{"compound": "reaction Rh(Me-amd)(CO)2* → Rh(CH3NC(CH2)NCH3)(CO)2* + H* on Si-terminated MnP-type RhSi(011) (axes b < a < c)", "system": "Me-amd: N,N'-dimethylacetamidinate", "method": "harmonic transition-state theory on r2SCAN+rVV10//rev-vdW-DF2", "remark": "the same calculation in rev-vdW-DF2 missed its lab check on barriers", "log10 of the forward rate constant in s⁻¹ (200 °C)": 0.8, "log10 of the forward rate constant in s⁻¹ (300 °C)": 2.6, "log10 of the forward rate constant in s⁻¹ (400 °C)": 3.9, "log10 of the backward rate constant in s⁻¹ (300 °C, per site at unit coverages)": 3.5, "log10 of the reaction probability per collision from the gas (300 °C)": 0.0}
{"compound": "reaction Ni(CH3CH(CH3)NCHCHNC(CH3)CH3)(iPr-dad)* → Ni(iPr-dad)* + CH3CH(CH3)NCHCHNC(CH3)CH3* on Ni/Si-terminated NiSi(111)", "system": "iPr-dad: 1,4-diisopropyl-1,4-diazabutadiene", "method": "r2SCAN+rVV10//rev-vdW-DF2", "remark": "this method puts whole depositions too far uphill; the surface itself rearranges", "reaction energy (each species adsorbed separately) [eV]": -1.90}
{"compound": "4H-SiC", "space_group": "P63mc", "system": "Zn on Si's site, 4H polytype, charge -1, spin 1/2, on the hexagonal site of Si, about Cs symmetry, nucleus: Si with 4 C at 1.85 to 1.89 Å, 1.85 Å from the atom with the most spin", "method": "PBEsol on HSE06 geometries", "remark": "a mean over unlike nuclei or directions", "net spin on the atom (in its Voronoi cell) [electrons]": 0.006}
{"compound": "Al3Ti", "space_group": "I4/mmm", "system": "Mg on Ti's site, D022 structure", "method": "RPBE", "remark": "not checked against measurements", "formation energy relative to that of Mg's most stable site (extreme Al-rich limit, where a native defect costs no energy) [eV]": 0.00, "formation energy relative to that of Mg's most stable site (extreme Ti-rich limit, where a native defect costs no energy) [eV]": 1.27, "formation energy relative to that of Mg's most stable site (chemical potentials midway between their two extremes) [eV]": 0.07}
{"compound": "cubic SrTiO3", "space_group": "Pm-3m", "system": "Sn on Sr's site", "method": "r2SCAN with HSE06 band edges", "zero phonon line (hole capture at charge 0) [eV]": 1.68, "relaxation energy (hole capture at charge 0) [eV]": 1.06, "mean phonon energy (hole capture at charge 0) [meV]": 39, "lower bound on the Huang Rhys factor (hole capture at charge 0)": 26.9, "classical barrier to nonradiative capture (hole capture at charge 0) [eV]": 0.09, "emission width at 300 K (hole capture at charge 0) [eV]": 0.60}
{"compound": "gaseous CH3C(CH3)NC(CH3)O", "system": "partial pressure 10 Pa in 100 Pa of N2", "method": "unimolecular rate theory on ωB97M-V//PBE0-D3(BJ)", "remark": "this method missed its lab check on main-group rates; faster routes may be missing", "log10 of an upper bound on the total one-step unimolecular decomposition rate in s⁻¹ (100 °C)": -24.7, "log10 of an upper bound on the total one-step unimolecular decomposition rate in s⁻¹ (200 °C)": -15.3, "log10 of an upper bound on the total one-step unimolecular decomposition rate in s⁻¹ (300 °C)": -9.2, "log10 of an upper bound on the total one-step unimolecular decomposition rate in s⁻¹ (400 °C)": -4.9, "temperature at which an upper bound on the total one-step unimolecular decomposition rate reaches 0.01 s⁻¹ [°C]": 490}
{"compound": "α-cristobalite SiO2(101) with single silanols (one OH per surface Si) at 4.9 per nm²", "system": "reaction O-WF5* + H2O2 → O-WF4(OOH)* + HF (co-reactant's ligand exchange; following O-H* + WF6 → O-WF5* + HF; the grafted W is bonded to one O of the surface), 1.63 nm² simulation cell", "method": "ωB97M-V//r2SCAN+rVV10", "remark": "r2SCAN+rVV10 missed its lab check on barriers; a lower path may exist", "activation barrier (from the adsorbed state) [eV]": 1.01, "transition-state energy (relative to the separated reactants) [eV]": 0.33, "reverse barrier (from the adsorbed products) [eV]": 0.03, "overall barrier (largest rise from any state to a later one, desorption included) [eV]": 1.09}
{"compound": "hcp Ru(10-10) roughened by a half-monolayer strip of its own atoms between two straight steps", "system": "cut with its top layer 0.78 Å above the next, steps about 12.8 Å apart, 69 Å² surface cell", "method": "LAK + Boltzmann transport", "remark": "the same calculation in r2SCAN missed its lab check", "diffuseness 1 - p of electron scattering (share of drift momentum lost, 0 if specular)": 0.560, "added resistivity times thickness per surface of a thick film (averaged over current directions) [μΩ cm nm]": 3.78, "added resistivity times thickness per surface of a thick film (current along [1-210], parallel to the steps) [μΩ cm nm]": 3.61, "added resistivity times thickness per surface of a thick film (current along [0001], across the steps) [μΩ cm nm]": 3.95}
{"compound": "monoclinic HfO2", "space_group": "P21/c", "system": "interstitial Ta, net spin 0 μB at charge +1 and 1 μB at charge 0", "method": "DFT-HSE06", "transition level above valence band (+1/0) [eV]": 4.63, "transition level below conduction band (+1/0) [eV]": 1.09}
{"compound": "gas-phase dissociative electron attachment e⁻ + TeH(NHMe) → TeH + NHMe⁻", "method": "CCSD(T)//ωB97X-D3(BJ)", "remark": "not checked against measurements", "thermochemical threshold energy at 0 K [eV]": 1.46}
{"compound": "gaseous TaOCl⁻", "system": "anion of: chlorooxotantalum", "method": "ωB97M-V//ωB97X-D3(BJ)", "ground-state spin multiplicity": 2}
{"compound": "FSG (SiOF) with 7 at.% F (modeled as Si36F8O68)", "system": "one N2 molecule, deepest energy well in a single cell, centered 3.04 Å from the closest atom of the undisturbed matrix, with a closest contact of 3.05 Å between N and F", "method": "r2SCAN on r2SCAN+rVV10 geometries", "remark": "not checked against measurements; the glass is a bond-switching model", "solution energy (from the free gas, negative if bound) [eV]": -0.04}
{"compound": "amorphous In-Zn oxide (In:Zn = 1:5)", "system": "Zn atom (neighbours O at 1.87, 1.92 and 2.00 Å; nearest metal In at 2.81 Å; 2.88 Å from the defect) at an O vacancy holding one H (charge 0; as H on metal; the missing O was bonded to 2 In and 1 Zn; nearest metals In at 2.3 Å, Zn at 2.5 Å, Zn at 2.6 Å, In at 2.7 Å and In at 2.8 Å)", "method": "LAK on r2SCAN geometries", "remark": "not checked against measurements; a learned potential made the glass; the structure isn't a minimum in HSE06; the isotropic part lacks core polarization; this form is never the stable one in HSE06", "isotropic ⁶⁷Zn hyperfine coupling [MHz]": 136, "principal ⁶⁷Zn hyperfine value (smallest in size) [MHz]": 121, "principal ⁶⁷Zn hyperfine value (middle in size) [MHz]": 127, "principal ⁶⁷Zn hyperfine value (largest in size) [MHz]": 158}
{"compound": "InGaZnO4", "space_group": "P2/m, #10", "system": "Mg-F pair (Mg_Zn–F_O), Ga and Zn ordered in rows, charge +1, on the O site with 1 Zn at 1.98 Å and 3 In at 2.15 to 2.17 Å, atom: Mg with 4 O at 1.94 to 2.10 Å and 1 F at 2.03 Å, part of the defect", "method": "DFT-r2SCAN", "Bader charge of Mg (ground state) [e]": 1.68}
{"compound": "a-Si3N4 with 4.3 NH2/nm² and 4.3 NH/nm²", "system": "reaction N-H* + Ru(cymene)(chd) → N-Ru(cymene)(chd·H)* (Ru(cymene)(chd) = (1,3-cyclohexadiene)(p-cymene)ruthenium) at a full inhibitor layer of acetic acid (bound by AcOH + NH2* → C2H3O2* + NH3; 4.3 per nm²), less one molecule per cell,, 1.16 nm² surface unit cell, gas-phase pressure of 10 Pa", "method": "transition-state theory on rev-vdW-DF2//r2SCAN+rVV10", "remark": "not checked against measurements; a spectator ligand has slipped on or left its metal; an unconfirmed saddle; its edge-sharing tetrahedra may be unusually reactive; one patch of a glass that a learned potential made; the slab has a lower form; with estimated vibrations", "Arrhenius activation energy of the reaction from the adsorbed state (250 °C) [eV]": 2.22, "log10 of the rate constant of the reaction from the adsorbed state in s⁻¹ (250 °C)": -7.1, "log10 of the reverse rate constant in s⁻¹ (250 °C)": 5.7, "log10 of the forward rate per site in s⁻¹, ignoring the reverse reaction (250 °C)": -14.6}
{"compound": "OH-covered wurtzite ZnO(0001) with 5.6 bridging OH groups per nm²", "system": "reaction O-InMe2* + H2O → O-InMe(OH)* + CH4 (co-reactant's ligand exchange; following O-H* + InMe3 → O-InMe2* + CH4; the grafted In is bonded to one O and one OH of the surface), 1.08 nm² simulation cell", "method": "transition-state theory on ωB97M-V//r2SCAN+rVV10", "remark": "r2SCAN+rVV10 missed its lab check on barriers; the polar slab has an unscreened field", "log10 of the rate of crossing the barrier in s⁻¹ (from the gas at 1 Torr, per free site, 200 °C)": 0.0, "log10 of the rate of crossing the barrier in s⁻¹ (from the gas at 1 Torr, per free site, 300 °C)": 0.2, "log10 of the rate of crossing the barrier in s⁻¹ (from the gas at 1 Torr, per free site, 400 °C)": 0.3, "log10 of the rate constant of crossing the barrier in s⁻¹ (from the adsorbed state, 100 °C)": -2.9, "log10 of the rate constant of crossing the barrier in s⁻¹ (from the adsorbed state, 200 °C)": 0.3, "log10 of the rate constant of crossing the barrier in s⁻¹ (from the adsorbed state, 300 °C)": 2.4}
{"compound": "gas-phase reaction cyclo[CH(SiH3)CHCHCHCH] → CpH + SiH2", "method": "CCSD(T)//PBE0-D3(BJ)", "remark": "the same calculation in ωB97M-V missed its lab check on main-group barriers", "activation enthalpy at 298 K (one step) [kJ/mol]": 281.9}
{"compound": "alpha-Al2O3", "system": "interstitial Ru atom (Ru_i), N↑ − N↓ equivalent to 1 μB at q = +3 and 0 μB at q = +2, higher-lying local minimum at q = +2", "method": "DFT-HSE06", "remark": "such values missed their lab check", "emission width at 0 K (electron capture at charge +3) [eV]": 0.73, "emission width at 0 K (hole capture at charge +2) [eV]": 0.72}
{"compound": "interstitial F in a heterostructure of amorphous Al2O3 between TaN(001) electrodes carrying 4.8 extra O per square nanometre", "system": "at interface 1, 2.0 Å away from the last atomic plane of the electrode, 8.0×10¹³ cm⁻²", "method": "DFT-HSE06", "remark": "one site in one model; another form of the defect shifts it differently; only its sign was checked against measurements", "shift of the electron barrier (positive if the effective work function rises) [eV]": 0.12}
{"compound": "Zn/Si co-substituted wurtzite Al0.75Sc0.25N with cation-site fractions of 2.08% Zn and 2.08% Si", "system": "0 GPa, Al34Sc12SiZnN48 quasirandom supercell, single configuration", "method": "DFT-HSE06", "static permittivity perpendicular to c (at fixed strain)": 8.98, "static permittivity along c (at fixed strain)": 11.84}
{"compound": "bare C54-TiSi2(001) slab", "system": "reaction SiMe2(NMe2)2 → C6H17N2Si* + H* (by C-H scission; SiMe2(NMe2)2 = bis(dimethylamino)dimethylsilane), 1.57 nm² surface unit cell, gas-phase pressure of 10 Pa", "method": "transition-state theory on r2SCAN+rVV10", "remark": "this method missed its lab check on sticking probabilities; the slab has a lower form", "Arrhenius activation energy of the reaction from the adsorbed state (250 °C) [eV]": 0.78, "log10 of the prefactor of the reaction from the adsorbed state in s⁻¹ (250 °C)": 12.0, "log10 of the rate constant of the reaction from the adsorbed state in s⁻¹ (250 °C)": 4.5, "log10 of the reaction probability per collision (250 °C)": -3.7}
{"compound": "an isolated pair of neutral Ar and Nb atoms", "system": "lowest electronic state found, relative to the separate atoms", "method": "scalar-relativistic MP2", "remark": "not checked against measurements", "interaction energy (0.8 Å apart) [eV]": 311.0, "interaction energy (0.9 Å apart) [eV]": 197.8, "interaction energy (1 Å apart) [eV]": 127.4, "interaction energy (1.1 Å apart) [eV]": 85.42, "interaction energy (1.2 Å apart) [eV]": 57.44, "interaction energy (1.3 Å apart) [eV]": 38.95}
{"compound": "gaseous TaBr4⁺", "system": "singlet, cation of: tantalum tetrabromide", "method": "ωB97X-D3(BJ)", "zero-point energy [eV]": 0.106, "lowest harmonic wavenumber [cm-1]": 79, "highest harmonic wavenumber [cm-1]": 339}
{"compound": "Ca/Si co-substituted wurtzite AlN with cation-site fractions of 12.5% Ca and 12.5% Si", "system": "zero stress, one Al36Ca6Si6N48 special quasirandom structure (SQS), single-domain", "method": "DFT-PBEsol", "remark": "the same calculation in r2SCAN+rVV10 missed its lab check", "piezoelectric constant d33 [pm/V]": 7.3, "piezoelectric constant d31 [pm/V]": -3.0, "piezoelectric constant d15 [pm/V]": -4.3, "piezoelectric constant d33,f of a clamped film (along c) [pm/V]": 5.08}
{"compound": "reaction Ti(N(CH3)2)2Cl* + AlH(CH3)2Cl* → TiH(N(CH3)2)2Cl* + Al(CH3)2Cl* on Al-terminated γ-TiAl(110)", "method": "RPBE//rev-vdW-DF2", "remark": "this method puts whole depositions too far uphill; a bond is so stretched that an adsorbate may be little more than its pieces", "reaction energy (each species adsorbed separately) [eV]": -0.41}
{"compound": "HfZrO4", "space_group": "Pc", "system": "C on O's site next to interstitial H, an ordered alloy, in its lowest form at each charge", "method": "DFT-HSE06", "remark": "not checked against measurements", "relaxation volume (charge +1, Fermi level at the valence band top) [Å³]": 6.5, "relaxation volume (charge +1, Fermi level at the conduction band bottom) [Å³]": 8.3, "slope of the formation energy with tensile biaxial strain in the (001) plane (charge +1, Fermi level at the valence band top) [meV/%]": -93, "slope of the formation energy with tensile strain under uniaxial stress along [100] (charge +1, Fermi level at the valence band top) [meV/%]": 8}
{"compound": "amorphous In-Ga oxide (In:Ga = 1:2)", "system": "In atom (bonded to 5 O; to 6 O without the defect; 3.72 Å from the defect) at an O vacancy (charge +2; the missing O was bonded to 4 In; nearest metals In at 2.0 Å, In at 2.2 Å, In at 2.5 Å, Ga at 3.2 Å and In at 3.5 Å)", "method": "LAK on r2SCAN geometries", "remark": "such values missed their lab check, which had only other elements; a learned potential made the glass; includes a lasting rearrangement of the glass", "quadrupole coupling C_Q of ¹¹⁵In [MHz]": -407}
{"compound": "wurtzite GaN", "space_group": "P63mc", "system": "Se on N's site, charge +1, no free-carrier scattering, 1e20 defects/cm³, averaged over directions", "method": "PBEsol (partly with r2SCAN force constants) + T-matrix and Boltzmann transport", "remark": "the same calculation in r2SCAN missed its lab check on dopants that give free carriers; the defect's scattering is probably a little low", "lattice thermal conductivity at 200 K [W/(m K)]": 167, "lattice thermal conductivity at 400 K [W/(m K)]": 90.1, "lattice thermal conductivity at 600 K [W/(m K)]": 63.7}
{"compound": "gaseous SiH(OMe)3", "system": "name: trimethoxysilane", "method": "PBE0-D3(BJ)//ωB97X-D3(BJ)", "remark": "not checked against measurements", "vertical ionization energy [eV]": 10.07, "adiabatic ionization energy [eV]": 9.49}
{"compound": "intermediate species in the vapor-phase ligand exchange of AlF3 with Al(CH3)2Cl producing AlClF2 and Al(CH3)2F", "system": "spin singlet, original and newly formed bonds coexisting", "method": "PW6B95-D3(BJ)//ωB97X-D3(BJ)", "remark": "not checked against measurements", "enthalpy at 298 K relative to the separated reactants [kJ/mol]": -178.3}
{"compound": "amorphous oxide of In and Ga in the atomic ratio 2:1", "system": "H atom (neighbours Ga at 1.60 Å (which has 3 O), Ga at 2.05 Å (4 O); nearest O at 2.52 and 2.69 Å) at an O vacancy holding one H (charge 0; as H on metal; the missing O was bonded to 2 In and 2 Ga; nearest metals Ga at 1.9 Å, Ga at 2.1 Å, In at 2.2 Å, In at 2.6 Å and Ga at 3.4 Å)", "method": "LAK on r2SCAN geometries", "remark": "not checked against measurements; a learned potential made the glass; it may ionize in a larger cell; this form is never the stable one in HSE06", "isotropic ¹H hyperfine coupling [MHz]": 26.8, "principal ¹H hyperfine value (smallest in size) [MHz]": 19.0, "principal ¹H hyperfine value (middle in size) [MHz]": 20.0, "principal ¹H hyperfine value (largest in size) [MHz]": 41.5}
{"compound": "gaseous CoCl2(C2H4)", "system": "name: dichloro(ethylene)cobalt", "method": "CCSD(T)//ωB97X-D3(BJ)", "remark": "not checked against measurements", "vertical ionization energy [eV]": 9.63, "vertical electron affinity [eV]": 2.03}